First-principles data

With SevenNet-l3i5+D3(BJ) (machine-learned potential), we obtain for hexagonal ordered In0.5Ga0.5S (P6_3mc) a polycrystalline shear modulus in the Voigt-Reuss-Hill approximation of 13.65 GPa, an isotropic Young's modulus in the Voigt–Reuss–Hill (VRH) scheme of 36.53 GPa, a second-order elastic constant C11 of 79.63 GPa, a second-order elastic constant C12 of 38.30 GPa, a second-order elastic constant C13 of 17.16 GPa and a second-order elastic constant C33 of 51.36 GPa.